Simulation summary

At the r2SCAN level, Np3Ni8Zn [R3m] shows a volume of 14.2 Å³/atom.